monoclinic Cl4Cu2Mg (C2, monoclinic) | PBEsol | energy relative to the I-42m order 0.022 meV/atom
tetragonal Co3Pd5 (P4/mmm, tetragonal) | TM | density of states within about 0.2 eV of the Fermi level 0.869 states/eV per atom | spin polarisation near the Fermi level -64.22 % | largest spin moment on one atom 2.041 μB
tetragonal AuBaFSe (P4/nmm, tetragonal) | revPBE0 | calculated smallest direct gap 2.040 eV
tetragonal Ca2O5Ti2 (P4/mmm, tetragonal), using the Sr2Ti2O5 cell parameters | SevenNet-l3i5 (machine-learned potential) | shear modulus (Hill average) 46.82 GPa | Young's modulus (Hill average) 119.1 GPa | elastic constant C11 208.0 GPa | elastic constant C12 131.6 GPa | elastic constant C13 29.61 GPa | elastic constant C33 96.06 GPa